{"formula": "IrSi2", "sg": "C2/m", "xc": "DFT-PBEsol", "density [g/cm³]": 9.37, "energy above competing phases [meV/atom]": 23, "states at Fermi level [per eV per atom]": 0.14}
{"formula": "HoGaO3", "sg": "Pnma", "xc": "hybrid DFT (HSE06)", "remark": "4f levels left out", "calculated band gap [eV]": 5.81}